When the reaction Ni* + Cl* + Hacac(g) → Ni(acac)* + HCl(g) at the added Ni atom (originally bonded to 4 Cl) on NiCl2(10-14) with one added NiCl2 unit (1.44 nm² cell) is calculated with r2SCAN+rVV10 (remark: not checked against measurements), the reaction energy ΔE for taking up the ligand is -0.80 eV.
We ran ωB97M-V//r2SCAN+rVV10 on the reaction Hf* + F* + SiH4(g) → HfH* + SiH3F(g) at a top Hf atom (originally bonded to 6 F) on amorphous HfF4 model (simulation cell with a 1.39 nm² cross-section parallel to the surface) (remark: not checked against measurements; one site of one small amorphous model) and found that its reaction energy ΔE for taking up the ligand is 1.08 eV.
We ran r2SCAN+rVV10 on the reaction AlI2* + F* + HI(g) → AlI3* + HF(g) at a top Al atom (originally bonded to 4 F and 2 O) on amorphous AlOF (in a rebuilt form of the surface, 1.39 nm² cell) (remark: not checked against measurements; a state may be metastable; one site of one small amorphous model) and found that its reaction energy ΔE for taking up the ligand is 1.65 eV.
When the reaction Ga(Me2amd)* + F* + H(Me2amd)(g) → Ga(Me2amd)2* + HF(g) (Me2amd = N,N'-dimethylacetamidinate) at a top Ga atom (originally bonded to 5 F) on 5-fold site on the GaF3(01-12) surface (simulation cell with a 2.01 nm² cross-section parallel to the surface) is calculated with r2SCAN+rVV10 (remark: not checked against measurements; a state may be metastable), the reaction energy ΔE for taking up the ligand is 0.80 eV.
We ran r2SCAN+rVV10 on the reaction Zr(Me2amd)2* + F* + H(Me2amd)(g) → Zr(Me2amd)3* + HF(g) (Me2amd = N,N'-dimethylacetamidinate) at the added Zr atom (originally bonded to 6 F) on β-ZrF4(100) with one added ZrF4 unit (simulation cell with a 1.54 nm² cross-section parallel to the surface) (remark: not checked against measurements; a state may be metastable) and found that its reaction energy ΔE for taking up the ligand is 1.04 eV.
We ran r2SCAN+rVV10 on the reaction ScCl2* + F* + SiCl4(g) → ScCl3* + SiFCl3(g) at a top Sc atom (originally bonded to 5 F) on 5-fold site on the ScF3(100) surface (simulation cell with a 1.62 nm² cross-section parallel to the surface) (remark: not checked against measurements; a state may be metastable) and found that its reaction energy ΔE for taking up the ligand is -0.24 eV.
When the reaction Al(CH3)2* + F* + Al(CH3)3(g) → Al(CH3)3* + AlF(CH3)2(g) at a top Al atom (originally bonded to 2 O and 2 F) on amorphous Al2O3 with 7.2 F/nm² (simulation cell with a 1.11 nm² cross-section parallel to the surface) is calculated with rev-vdW-DF2//r2SCAN+rVV10 (remark: not checked against measurements; a state may be metastable; one patch of a glass that a learned potential made; the surface is metastable, as it has a lower form), the reaction energy ΔE for taking up the ligand is 1.13 eV.
We ran HSE06-D3(BJ)//r2SCAN+rVV10 on the reaction Al* + THF(g) → Al(THF)* at a top Al atom (originally bonded to 5 F) on α-AlF3(01-12) at its fivefold site (1.92 nm² cell) (remark: not checked against measurements) and found that its reaction energy ΔE for taking up the ligand is -1.89 eV.
When the reaction Hf(py)* + pyridine(g) → Hf(py)2* (py = pyridine) at a top Hf atom (originally bonded to 4 O and 3 Cl) on Cl-terminated m-HfO2(-111) (9.2 Cl nm⁻²) (simulation cell with a 1.31 nm² cross-section parallel to the surface) is calculated with rev-vdW-DF2//r2SCAN+rVV10 (remark: not checked against measurements; a state may be metastable; crowded by its periodic images; includes the strain of a crowded layer; may include a rearrangement of the surface), the reaction energy ΔE for taking up the ligand is -0.71 eV.
We ran ωB97M-V//r2SCAN+rVV10 on the reaction YCl3* + NH3(g) → YCl3(NH3)* at a top Y atom (originally bonded to 5 O) on bare bixbyite Y2O3(111) (1.94 nm² cell) (remark: not checked against measurements; a state may be metastable) and found that its reaction energy ΔE for taking up the ligand is 0.03 eV.
When the reaction ZrCl* + F* + HCl(g) → ZrCl2* + HF(g) at the added Zr atom (originally bonded to 6 F) on β-ZrF4(100) with one added ZrF4 unit (simulation cell with a 1.54 nm² cross-section parallel to the surface) is calculated with HSE06-D3(BJ)//r2SCAN+rVV10 (remark: not checked against measurements), the reaction energy ΔE for taking up the ligand is 0.20 eV.
We ran r2SCAN+rVV10 on the reaction La(HCOO)* + F* + HCOOH(g) → La(HCOO)2* + HF(g) at a top La atom (originally bonded to 9 F) on LaF3 (0001) surface (simulation cell with a 1.33 nm² cross-section parallel to the surface) (remark: not checked against measurements) and found that its reaction energy ΔE for taking up the ligand is -0.15 eV.
We ran HSE06-D3(BJ)//r2SCAN+rVV10 on the reaction NiCl* + F* + HCl(g) → NiCl2* + HF(g) at a top Ni atom (originally bonded to 5 F) on NiF2 (110) surface (simulation cell with a 1.20 nm² cross-section parallel to the surface) (remark: not checked against measurements; a state may be metastable) and found that its reaction energy ΔE for taking up the ligand is -0.07 eV.
We ran HSE06-D3(BJ)//r2SCAN+rVV10 on the reaction HfBr2* + F* + HBr(g) → HfBr3* + HF(g) at a top Hf atom (originally bonded to already come out onto the surface, 6.3 Å from its site, and has 6 F) on surface-fluorinated monoclinic HfO2(-111) (F coverage: 18.3 atoms/nm²) (1.31 nm² supercell with the surface rebuilt) (remark: not checked against measurements; the surface has many rebuilt forms, and lower ones may exist; the surface is metastable, as it has a lower form) and found that its reaction energy ΔE for taking up the ligand is 0.13 eV.
We ran r2SCAN+rVV10 on the reaction Zn(N2H4)* + N2H4(g) → Zn(N2H4)2* at a top Zn atom (originally bonded to 4 Cl) on ZnCl2(100) (δ polymorph) (simulation cell with a 1.82 nm² cross-section parallel to the surface) (remark: not checked against measurements) and found that its reaction energy ΔE for taking up the ligand is -1.41 eV.
When the reaction Ti(Me2amd)* + H(Me2amd)(g) → Ti(Me2amd)2* + H* (on O) (Me2amd = N,N'-dimethylacetamidinate) at a top Ti atom (originally bonded to 5 O) on bare anatase TiO2(101) surface (simulation cell with a 1.55 nm² cross-section parallel to the surface) is calculated with HSE06-D3(BJ)//r2SCAN+rVV10 (remark: not checked against measurements; a state may be metastable), the reaction energy ΔE for taking up the ligand is -0.50 eV.